First-principles data

1. unsupported 6-cation-layer ZrO2 (100) slab cleaved from the monoclinic P21/c phase, adsorbate-free (2 × 1) surface unit cell: HSE06 on r2SCAN+rVV10 geometries (remark: not checked against measurements; the k-mesh can miss a band edge) ionization energy averaged over both surfaces 8.25 eV, average electron affinity (EA) of the top and bottom surfaces 3.26 eV, theoretical band gap E_g (counting any surface states) 4.99 eV
2. unsupported 6-cation-layer Hf0.5Zr0.5O2 (010) slab cleaved from the monoclinic P21/c phase, alternating Hf and Zr planes, 3 H2O adsorbed per 27 Å² cell on each surface: one-shot HSE06 on r2SCAN+rVV10 orbitals and geometries (remark: this method missed its lab check; some molecules are loosely bound and turn easily; sensitive to the arrangement of H; the k-mesh can miss a band edge) ionization energy from the bulk VBM at the surface with the higher vacuum level 6.52 eV, ionisation energy I from bulk E_v at the face with lower E_vac 6.45 eV
3. unsupported 5-cation-layer HfO2 (-111) slab cleaved from the monoclinic P21/c phase, 1 H2O adsorbed on each surface per 44 Å² cell: r2SCAN+rVV10 (remark: the same calculation in HSE06 missed its lab check; sensitive to the arrangement of H; the k-mesh can miss a band edge) bulk-referenced ionization potential (average of the two surfaces) 6.45 eV
4. isolated slab of 6 cation layers cleaved from bulk α-Al2O3 (corundum, R-3c) along the (0001) plane, Miller indices referred to a 4.8 × 4.8 × 13.0 Å cell, clean surface: one-shot HSE06 on r2SCAN+rVV10 orbitals and geometries (remark: this method missed its lab check; the k-mesh can miss a band edge) bulk-referenced ionization potential (average of the two surfaces) 7.61 eV
5. free-standing wz-GaN(10-10) (bulk space group P6_3mc, thickness of 8 cation layers), unpassivated: one-shot HSE06 on r2SCAN+rVV10 orbitals and geometries (remark: this method missed its lab check; the k-mesh can miss a band edge) bulk-referenced ionization potential (average of the two surfaces) 6.60 eV
6. unsupported orthorhombic GeO2(001) film (α-PbO2 type, Pbcn, 6 cation layers), Miller indices referred to a 4.3 × 5.3 × 4.8 Å cell, clean surface: r2SCAN+rVV10 (remark: not checked against measurements; the k-mesh can miss a band edge) ionization energy averaged over both surfaces 7.92 eV, average electron affinity (EA) of the top and bottom surfaces 5.12 eV, theoretical band gap E_g (counting any surface states) 2.81 eV
7. brookite TiO2(100) (Pbca, free-standing slab, 6 cation layers), Miller indices referred to a 9.2 × 5.4 × 5.1 Å cell, clean surface: HSE06 on r2SCAN+rVV10 geometries (remark: not checked against measurements; the k-mesh can miss a band edge) ionization energy averaged over both surfaces 8.87 eV, average electron affinity (EA) of the top and bottom surfaces 4.99 eV, theoretical band gap E_g (counting any surface states) 3.88 eV